Calculated properties

With DFT (PBEsol), we obtain for strontium- and hafnium-codoped wurtzite AlN, with 4.17% and 4.17% of cation sites occupied, respectively (stress-free, one quasi-random Al44Sr2Hf2N48 cell) an ε_11^S (static, ⊥ c) of 8.93 and an ε_33^S (static) of 11.51.
With r2SCAN+rVV10, we obtain for wurtzite AlN with B on 16.7% of the cation sites ((0001) film at -3% biaxial strain, one quasi-random Al40B8N48 cell) (remark: not checked against measurements) an ε_11^S (static, ⊥ c) of 7.88 and an ε_33^S (static) of 11.30.
Calculations on lithium- and silicon-codoped wurtzite AlN, with 12.5% and 25% of cation sites occupied, respectively (stress-free, one quasi-random Al30Si12Li6N48 cell) with r2SCAN meta-GGA yield an ε_11^S (static, ⊥ c) of 8.26 and an ε_33^S (static) of 9.59.
Calculations on wurtzite-structure AlN with 6.25% cation-site occupancy by zirconium and 2.08% charge-compensating metal-site vacancies ((0001) film at -3% biaxial strain, one quasi-random Al44Zr3N48 cell) with DFT-LDA (remark: not checked against measurements) yield an ε_11^S (static, ⊥ c) of 8.42 and an ε_33^S (static) of 11.74.
Calculations on wz-Al0.83Sc0.17N with a cation-site Y concentration of 4.17% (stress-free, one quasi-random Al38Sc8Y2N48 cell) with DFT (PBEsol) yield an ε_11^S (static, ⊥ c) of 9.51 and an ε_33^S (static) of 12.03.
Calculations on calcium- and titanium-codoped wurtzite AlN, with 16.7% and 16.7% of cation sites occupied, respectively ((0001) film at -1% biaxial strain, one quasi-random Al32Ca8Ti8N48 cell) with DFT-LDA (remark: not checked against measurements) yield an ε_11^S (static, ⊥ c) of 10.52 and an ε_33^S (static) of 12.88.
Calculations on wurtzite ZnO with Mg on 33.3% of the cation sites ((0001) film at 0% biaxial strain, one quasi-random Zn32Mg16O48 cell) with r2SCAN+rVV10 (remark: not checked against measurements) yield an ε_11^S (static, ⊥ c) of 7.26 and an ε_33^S (static) of 8.22.
Calculations on wz-GaN with a cation-site Sc concentration of 58.3% (stress-free, one quasi-random Sc28Ga20N48 cell) with HSE06 hybrid DFT (remark: not checked against measurements) yield an ε_11^S (static, ⊥ c) of 10.92 and an ε_33^S (static) of 17.94.
With r2SCAN meta-GGA, we obtain for wurtzite GaN with Mg on 25% of the cation sites and Hf on 25% of the cation sites (stress-free, one quasi-random Ga24Mg12Hf12N48 cell) (remark: not checked against measurements) an ε_11^S (static, ⊥ c) of 10.27 and an ε_33^S (static) of 13.45.
Calculations on wz-AlN with a cation-site Gd concentration of 8.33% ((0001) film at -3% biaxial strain, one quasi-random Al44Gd4N48 cell) with r2SCAN meta-GGA (remark: not checked against measurements) yield an ε_11^S (static, ⊥ c) of 8.25 and an ε_33^S (static) of 9.76.
With DFT (PBEsol), we obtain for wurtzite GaN with 50% Sc on the cation sublattice, the Sc atoms occupying only every other basal plane (stress-free, Ga24Sc24N48 cell) (remark: not checked against measurements) an ε_11^S (static, ⊥ c) of 12.33 and an ε_33^S (static) of 14.33.
Calculations on wurtzite ZnO with Mg on 50% of the cation sites, with the dopants filling adjacent basal planes in turn (stress-free, Zn24Mg24O48 cell) with DFT-LDA (remark: not checked against measurements) yield an ε_11^S (static, ⊥ c) of 7.21 and an ε_33^S (static) of 7.82.
Calculations on sodium- and indium-codoped wurtzite ZnO, with 8.33% and 8.33% of cation sites occupied, respectively (stress-free, one quasi-random Zn40Na4In4O48 cell) with r2SCAN+rVV10 (remark: not checked against measurements) yield an ε_11^S (static, ⊥ c) of 9.09 and an ε_33^S (static) of 10.16.
Calculations on zinc- and silicon-codoped wurtzite AlN, with 16.7% and 16.7% of cation sites occupied, respectively ((0001) film at -2% biaxial strain, one quasi-random Al32Zn8Si8N48 cell) with DFT (PBEsol) (remark: not checked against measurements) yield an ε_11^S (static, ⊥ c) of 8.72 and an ε_33^S (static) of 10.02.
With r2SCAN+rVV10, we obtain for calcium- and niobium-codoped wurtzite GaN, with 4.17% and 2.08% of cation sites occupied, respectively (stress-free, one quasi-random Ga45Ca2NbN48 cell) (remark: not checked against measurements) an ε_11^S (static, ⊥ c) of 10.03 and an ε_33^S (static) of 11.23.
With DFT-LDA, we obtain for wurtzite Al0.67Sc0.33N co-doped with Ca on 2.08% of cation sites and O on 2.08% of anion sites (stress-free, one quasi-random Al31Sc16CaN47O cell) an ε_11^S (static, ⊥ c) of 9.86 and an ε_33^S (static) of 14.27.